Within r²SCAN, Li2CaSnSe4 [I-42m] is found to have an electronic contribution to the dielectric constant of 5.63, a min ω_opt(Γ) of 79 cm⁻¹ and a maximum zone-center phonon frequency with LO-TO splitting of 397 cm⁻¹. Within r²SCAN, rhombohedral NaAsF6 [R3, #146] is found to have an electronic contribution to the dielectric constant of 1.75, a min ω_opt(Γ) of 70 cm⁻¹ and a maximum zone-center phonon frequency with LO-TO splitting of 744 cm⁻¹. Within r²SCAN, monoclinic NbO2(ClO2) [P21, #4] is found to have an electronic contribution to the dielectric constant of 4.15. orthorhombic LiClO4 [Pnma, #62] was studied in r²SCAN, where its electronic contribution to the dielectric constant equals 2.31, its wavenumber of the softest optical phonon equals -103 cm⁻¹ and its maximum zone-center phonon frequency with LO-TO splitting equals 1221 cm⁻¹. LaTeCl [P4/nmm] was studied in r²SCAN, where its electronic contribution to the dielectric constant equals 7.50. Within r²SCAN, Be2VO3F3 [C2] is found to have an electronic contribution to the dielectric constant of 2.65, a min ω_opt(Γ) of 38 cm⁻¹ and a maximum zone-center phonon frequency with LO-TO splitting of 1063 cm⁻¹. orthorhombic MgHF [Cmmm, #65] was studied in HSE06, where its electronic contribution to the dielectric constant equals 2.47, its min ω_opt(Γ) equals 115 cm⁻¹ and its maximum zone-center phonon frequency with LO-TO splitting equals 1449 cm⁻¹. hexagonal SmInO3 [P63cm, #185] was studied in r²SCAN, where its electronic contribution to the dielectric constant equals 4.15, its min ω_opt(Γ) equals 66 cm⁻¹, its maximum zone-center phonon frequency with LO-TO splitting equals 642 cm⁻¹ and its average frequency of the IR-active modes equals 272 cm⁻¹. Within r²SCAN, Ra4PtSe3 [Pm-3m] is found to have an electronic contribution to the dielectric constant of 5.71. hexagonal GaN was studied in r²SCAN, where its electronic contribution to the dielectric constant equals 5.40. In experiments on it, the electronic permittivity is 5.35 (wurtzite, high-frequency). tetragonal RbScF4 [P4/mmm, #123] was studied in r²SCAN, where its electronic contribution to the dielectric constant equals 2.07, its wavenumber of the softest optical phonon equals 6 cm⁻¹, its maximum zone-center phonon frequency with LO-TO splitting equals 621 cm⁻¹, its maximum refractive index n over all polarization directions equals 1.45 and its largest principal Born effective charge of Sc equals 3.68 e. Within r²SCAN, PbCu2SnTe3 [Pnma] is found to have an electronic contribution to the dielectric constant of 21.00. Rb2PbF6 [P-3m1] was studied in r²SCAN, where its electronic contribution to the dielectric constant equals 2.25, its min ω_opt(Γ) equals 41 cm⁻¹ and its maximum zone-center phonon frequency with LO-TO splitting equals 518 cm⁻¹. Within HSE06, rhombohedral Si2O3 [R-3c, #167] is found to have an electronic contribution to the dielectric constant of 2.56, a min ω_opt(Γ) of 41 cm⁻¹ and a maximum zone-center phonon frequency with LO-TO splitting of 1225 cm⁻¹. Within r²SCAN, Hf2N2S [P-3m1] is found to have an electronic contribution to the dielectric constant of 7.93. cubic RbMgF3 was studied in HSE06, where its electronic contribution to the dielectric constant equals 2.10, its min ω_opt(Γ) equals 146 cm⁻¹ and its maximum zone-center phonon frequency with LO-TO splitting equals 489 cm⁻¹.